IrGe (P63mc); RPA@r2SCAN; E − E(Pnma) 663.8 meV/atom